First-principles data

formula	symmetry	functional	ΔE_mix vs. I-4 CdHg4Se5 and I-4 CdHg4S5 [meV per atom]
monoclinic ordered Cd0.2Hg0.8Se0.4S0.6	#5	PBEsol	4.124